Simulation summary

- PdAl (P213), Zn substituting for Pd, 1 in 16: r2SCAN meta-GGA near-Fermi-level density of states (DOS, window half-width ≈ 0.4 eV) 0.160 states/eV per atom
- BaSrPtO3 (barium strontium platinum oxide) (#12): HSE06 hybrid DFT unit-cell parameter a 13.53 Å, b-axis lattice constant 4.004 Å, unit-cell edge length c 7.529 Å, density 7.932 g/cc, mean nearest-neighbour (NN) spacing 2.204 Å, interaxial angle β in the conventional cell 106.1 deg
- MnBiO4, (110) film, about 8 Å thick (on the ordered crystal's own axes), with Se for the outermost O: DFT-LDA WF 5.27 eV
- YRuSi (yttrium ruthenium silicide) (#129), (100) face, 6.2 Å thick film: HSE06 hybrid DFT near-Fermi-level density of states (DOS, window half-width ≈ 0.2 eV) 0.532 states/eV per atom
- Sc3FeRu2Si3 (scandium iron ruthenium silicide) (#38): r2SCAN meta-GGA volume per atom 15.2 A^3/atom
- InAsS4 (I-4): DFT (PBEsol) theoretical maximum gap around the Fermi energy 1.684 eV, theoretical energy gap between occupied and unoccupied states 1.684 eV
- HgC4N2H4Br2(100) surface (#12), 11.9 Å thick film: HSE06 hybrid DFT (remark: doubtful: this method may have relaxed the cell to another structure than the given one) surface formation energy 0.03 J/m^2
- Ti2Te3 (titanium telluride) (#12), (010) face, 5.6 Å thick film: HSE12s (remark: doubtful) electron affinity χ 4.25 eV